DFT results

* orthorhombic Ni2BO3F (space group Pnma): DFT (r2SCAN) magnetic moment 0.00 Bohr magnetons per atom
* rhombohedral CoNiC2O6 (space group R-3), +0.8% biaxial strain in the (10-10) plane: DFT (PBE) magnetic moment 0.10 Bohr magnetons per atom
* monoclinic CuVO2F2 (space group P2_1/c): PBE+U magnetic moment 0.00 Bohr magnetons per atom
* rock-salt thulium phosphide: DFT (PBEsol) (remark: not the ground state) magnetic moment 0.81 Bohr magnetons per atom
* orthorhombic KV4O9 (space group Pmn2_1): PBE+U magnetic moment 0.21 Bohr magnetons per atom
* rhombohedral Ag3Fe3MnO8 (space group R-3m): PBE+U magnetic moment 0.80 Bohr magnetons per atom
* hexagonal manganese bismuth (space group P6_3/mmc): LAK magnetic moment 1.91 Bohr magnetons per atom [observed: saturation moment per atom 1.98 μB (low-temperature phase)]
* rhombohedral CrMoN2 (space group R-3m): WC (remark: not the ground state) magnetic moment 0.65 Bohr magnetons per atom
* trigonal VPt3Se8 (space group P-3m1), +1% uniaxial strain along [1-100]: PBE+D3(BJ) magnetic moment 0.14 Bohr magnetons per atom
* monoclinic NaVPO5 (space group C2/c), spins ferromagnetic: DFT (PBEsol) magnetic moment 0.12 Bohr magnetons per atom
* Fe2Hg2Zn9 (space group I-43m): DFT (PBE) magnetic moment 0.30 Bohr magnetons per atom
* cubic TiCoMoAl (space group F-43m): DFT (PBE) magnetic moment 0.73 Bohr magnetons per atom